crystal; symmetry; system; functional; remark; result
YPtSbO6; P-31c; (10-12) surface; DFT (r2SCAN); on (10−12), O nearest to Pt, H to O; H₂O dissociation barrier relative to the adsorbed molecule at the DFT level used 0.11 eV
(110) ZnIn₂GeN₄ surface; Pmn2₁; -; DFT (r2SCAN); on (110), O nearest to In, H to N; "H₂O dissociation barrier relative to the adsorbed molecule at the DFT level used 0.01 eV; transition-state energy for H₂O dissociation with the trial's functional -1.38 eV"